Formula	System	Functional	Remark	net Ir deposition per ALD cycle at 400 °C [atoms/nm²]
thermal atomic layer deposition of Ir by sequential exposure of Ir(211) to (η⁵-C₅H₅)Ir(η⁴-C₄H₆) and NH3	doses: 10 Pa for 2 s then 100 Pa for 10 s, with 5 s purges	a mean-field microkinetic model on RPBE//rev-vdW-DF2 (worse than guessing on published processes)	this model missed its lab check; every site acts as a step edge in the model; the precursor already loosens a ligand as it lands; the model has no sink for the precursor's carbon, so any that stays limits growth; self-limited growth	3.8